DFT results

Calculations on Hf2Zr2Se3S2Te3 (Pm, no. 6) with rVV10 yield a volume of 28 Å³/atom.
Calculations on aluminium monotelluride (R3m, no. 160) (under an applied pressure of 1.5 GPa) with LDA yield a volume of 28 Å³/atom.
With HSE06, we obtain for LiCuAl2O4 (R-3m) (1 + 1 superlattice) a volume of 10 Å³/atom.
With PBEsol, we obtain for LiRuCl6 (R-3, no. 148) (remark: not the ground state) a volume of 21 Å³/atom.
With r2SCAN, we obtain for aluminium diboride (P6/mmm, no. 191) (uniaxial strain ε = +1% along [0001]) a volume of 9 Å³/atom.
Calculations on Sn3Pb2Si3 (Amm2, no. 38) with r²SCAN+SOC yield a volume of 30 Å³/atom.
Calculations on HfB (P21/m) with MACE-MPA-0 (machine-learned potential) yield a volume of 13 Å³/atom.
With r2SCAN, we obtain for SrMgHfPt2 (F222, no. 22) a volume of 22 Å³/atom.